Computed values

formula  case  method  remark  result
amorphous phase of In-Ga-Zn-O with 4:1:1 cation stoichiometry  In atom (bonded to 5 O; 3.06 Å from the defect) at interstitial H (charge -1; as a hydroxyl; nearest metals Ga at 2.4 Å, In at 2.7 Å, In at 2.7 Å, In at 2.9 Å and In at 3.1 Å)  LAK on r2SCAN geometries  such values missed their lab check, which had only other elements; a learned potential made the glass; metals trap two of the electrons, and in HSE06 such forms are almost never as stable as charge +1; includes a lasting rearrangement of the glass  quadrupole coupling C_Q of ¹¹⁵In -228 MHz
amorphous In-Ga-Zn oxide (In:Ga:Zn = 10:1:1)  In atom (bonded to 6 O at 2.10 to 2.33 Å), defect-free, quenched sample 5  r²SCAN  such values missed their lab check, which had only other elements; a learned potential made the glass  quadrupole coupling C_Q of ¹¹⁵In -101 MHz; field-gradient asymmetry η 0.30